Simulation summary

* bixbyite indium oxide (space group Ia-3, No. 206), nitrogen–vacancy defect pair (N(O)–V(In)), charge +1, spin 1/2, on the In site with 6 O at a mean 2.19 Å, about C1 symmetry, nucleus: In with 5 O at 2.08 to 2.22 Å, 3.43 Å from the atom with the most spin: DFT-HSE06 (remark: this charge is never the stable one; the isotropic part lacks core polarization) isotropic ¹¹⁵In hyperfine coupling a 12.9 MHz, axial ¹¹⁵In hyperfine coupling b (A∥ = a + 2b) 1.20 MHz